Computed values

| Formula | Symmetry | Case | Theory | Remark | Result |
|---|---|---|---|---|---|
| rutile TiO2 with 2 Al for Ti and 1 O vacancy in 16 formula units | - | lowest arrangement found, (101) film strained 50% of the way to the lattice of SnO2, space group P1, the ideal rutile cell's axes | DFT (LDA) | the same calculation in r2SCAN+rVV10 missed its lab check; the rutile cell can't hold a distortion that may lower it; for one orientation of the dopants; the cell is polar, so this may be a frozen ferroelectric's response; r2SCAN+rVV10 missed a lab check of how strain shifts anatase's soft mode; undoped rutile TiO2 comes out much too soft | soft-mode wavenumber along a 88 cm⁻¹; wavenumber of the soft transverse optical phonon polarised along b 88 cm⁻¹; frequency of the soft mode polarized along c 88 cm⁻¹; proportion of the ionic dielectric response along a arising from the soft phonon 0.26; soft-mode share of the b-axis lattice permittivity 0.20; fraction of the c-axis ionic permittivity due to the soft mode 0.25 |
| a-SiO2 functionalized with OH at 4.1 groups/nm² | - | Zr atom (in ClZr; bonded to Cl, and to 3 O of the surface) of the adsorbed product of the step O-H* + (O)2ZrCl2* → (O)3ZrCl* + HCl (earlier: ZrCl4 binds at O-H and loses Cl as HCl, then the grafted group loses Cl as HCl to another O-H), coverage = 0.69/nm2 | HSE06 ΔSCF on r2SCAN+rVV10 geometries | its lab check passed, but had no case like this; one small patch, and a learned potential made the glass; the surface is metastable, as it has a lower form; its calibration, in a metal, may not carry over; the product may have lower forms; less sure for a transition metal in a compound | Zr 3d5/2 core ionization energy (relative to the vacuum level of the surface with no adsorbate, calibrated using one experimental peak) 188.57 eV |
| reaction Ru(tmm)* → Ru* + tmm* on Ru/Si-terminated CsCl-type RuSi(110) | - | tmm: trimethylenemethane | optB88-vdW//rev-vdW-DF2 | this method puts whole depositions too far uphill | energy of reaction with all species adsorbed separately 0.77 eV |
| elementary step Si(CH3)(OC(CH3)(CHC(CH3)(O)))* → SiOC(CH3)(CHC(CH3)(O))* + CH3* over Cu(111) | - | - | rev-vdW-DF2 | not checked against measurements | energy of reaction with all species adsorbed separately 1.10 eV |
| Sn-doped InGaZnO4 (R3m, 11.1% of In sites substituted, 1.4×10²¹ cm⁻³) | - | crystal with separate Ga and Zn layers, neutral dopants in a periodic supercell, undoped r2SCAN lattice parameters, without SOC | TASK on r2SCAN geometries | the same calculation in HSE06 missed its lab check | Fermi level position with respect to the valence band edge (E_F − E_v) 3.718 eV; shift of the absorption edge to higher energy 1.062 eV; electron conductivity effective mass 0.482 m_0; unscreened Drude plasma energy 1.98 eV |
| AlN(0001) with 3/4 ML NH2 and 1/4 ML NH3 on the top-layer Al atoms | - | reaction N-H* + HfCp(OMe)3 → N-Hf(C5H5)(OMe)2* + MeOH (HfCp(OMe)3 = (cyclopentadienyl)trimethoxohafnium), 1.00 nm² surface unit cell, gas-phase pressure of 10 Pa | transition-state theory on ωB97M-V//r2SCAN+rVV10 | r2SCAN+rVV10 missed its lab check on sticking probabilities; a lower path may exist; the polar slab has an unscreened field | lg(r_net / s⁻¹) per site, competing pathways excluded, T = 150 °C -10.5; lg(r_net / s⁻¹) per site, competing pathways excluded, T = 250 °C -9.6; lg(r_net / s⁻¹) per site, competing pathways excluded, T = 350 °C -8.9; lg(r_net / s⁻¹) per site, competing pathways excluded, T = 450 °C -8.4 |
| cadmoselite (cadmium(II) selenide) | - | N(Se) | DFT-HSE06 | a lower state may be missing; a further charge may be stable; not checked against measurements | q_min (lowest stable charge state) -1 e |
| HfSiO4 | I41/amd | Mo on Hf's site | r2SCAN with HSE06 band edges | such peaks were too low in GaN | vertical emission energy for radiative electron capture by the +1 state 2.70 eV |
| SiO2/4H-SiC (polar faces, model 2) | - | Si atom (bonded to 4 C at 1.88 to 1.89 Å; 6.4 Å into the 4H-SiC from the interface at the C face (000-1) of 4H-SiC) in a stack | PBEsol ΔSCF on HSE06 geometries | atoms' shifts narrowly missed their lab check; one small model of the interface; the frozen core made Si's shifts 12% too large in test molecules | Si 2p core-electron binding energy shift (ΔCEBE), with the 4H-SiC interior average set to zero 0.00 eV; Si 2p ΔBE (initial state only, vs. 4H-SiC interior average) 0.00 eV; final-state screening component of the Si 2p XPS shift from the mean line in the bulk-like region of the 4H-SiC 0.00 eV |
| amorphous Al2O3 with 7.2 OH per nm² | - | reaction WF6 → WF5* + F* at a full inhibitor layer of aniline (bound by aniline + OH* → C6H6N* + H2O; 4.5 per nm²), 1.11 nm² cell | HSE06-D3(BJ)//r2SCAN+rVV10 | not checked against measurements; a higher saddle may lie on the way; one patch of a glass that a learned potential made; the slab has a lower form | ΔE_TS (vs. separated reactants) 2.30 eV; energy barrier with respect to the adsorbed state 2.59 eV; transition-state energy difference between the inhibited and uninhibited surfaces (inhibited − uninhibited, each at its best site) 3.80 eV |
| indium gallium oxide (amorphous, 3 In per 1 Ga) | - | O atom (bonded to 3 In and 1 Ga; 3.79 Å from the defect) at an O vacancy holding one H (charge +1; as H on metal; the missing O was bonded to 3 In; nearest metals In at 2.0 Å, In at 2.1 Å, In at 2.2 Å, In at 3.7 Å and In at 3.7 Å) | HSE06 on r2SCAN geometries | such values missed their lab check; a learned potential made the glass | ¹⁷O NMR quadrupolar coupling parameter C_Q 2.61 MHz |
| oxidation of the Si–Sn bond in the SiGeSn cluster model SiF3-SnH3 by HO2⁻ in water | - | 3 additional explicit water molecules, 1 M etchant, stepwise oxidation | ωB97M-V/C-PCM//B3LYP-D4 | this method missed its lab check | free energy of the seventh intermediate, an adduct, with respect to the isolated reactants at 25 °C -69.6 kJ/mol; Gibbs energy of the eighth transition state relative to the separated reactants (Sn-O forms, Si-Sn breaks and O-O breaks, 25 °C) -30.1 kJ/mol; ΔG of the product complex vs. separated reactants (25 °C) -528.8 kJ/mol |